Computed values

formula & symmetry & case & measured & functional & remark & result \\
\hline
trigonal SiGe & P3m1, no. 156 & +3% biaxial strain in the (11-20) plane & - & PBEsol & - & strain normal to the (11-20) plane -1.257 % \\
hexagonal Sc₂InAlO₆ & P-6m2, no. 187 & - & - & r2SCAN & - & density 4.628 g/cm³; mean distance to the nearest neighbour 2.001 Å; lattice constant a 3.393 Å; lattice constant c 11.80 Å; mean distance from the In site to its 3 nearest neighbours 1.959 Å \\
hexagonal PrCrGe₃ & P6₃/mmc, no. 194 & - & - & PBE & - & formation energy -0.39 eV/atom \\
wurtzite AlN & P63mc & - & - & r2SCAN+rVV10 & - & energy relative to the P-6m2 structure -509.7 meV/atom \\
orthorhombic CaCl₂ & Pnnm, no. 58 & - & - & r2SCAN & - & lowest optical phonon at the zone centre (negative if imaginary) 44.43 cm⁻¹ \\
rhombohedral Sr₂OS & R-3m, no. 166 & - & - & PBE0@PBE & - & calculated smallest direct gap 4.784 eV \\
wurtzite LiF & P63mc & - & LiF (rock salt, Fm-3m): band gap = 13.7 eV (mostly low-temperature values) & GW (G₀W₀@PBEsol) & - & calculated smallest direct gap 12.02 eV \\
InS & - & sheet, on the lattice of InSe & - & LDA & - & calculated smallest direct gap 2.055 eV \\
Si6CSn5 & Cm & +2.4% uniaxial strain along [100] & - & PET-OMat-S (machine-learned potential) & - & volume 22.5 Å³/atom \\
ScAlO3 & R32 & +1.2% uniaxial strain along [0001] & - & optB88-vdW & doubtful & hole mass (harmonic mean over directions) 1.808 m_e \\
orthorhombic Li₂MnInF₇ & Imma, no. 74 & - & - & PBE+U & - & largest spin moment on one atom 4.660 μB \\
monoclinic TaVN₂ & Cm, no. 8 & - & - & PBEsol & - & formation energy -0.90 eV/atom \\